| Compound | Symmetry | Functional | Volume per atom [Å3/atom] |
|---|---|---|---|
| Sr2Os3B5 | C2 | r2SCAN | 14.6 |